First-principles data

With DFT-r2SCAN, we obtain for B1 TaC(110) (11.0 Å slab) a calculated band gap of 0.00 eV. Calculations on BaPbZr2O6 (Pmm2) with DFT-PBEsol (remark: doubtful: it includes the strain energy of another functional's geometry) yield an E_form of -2.96 eV/atom.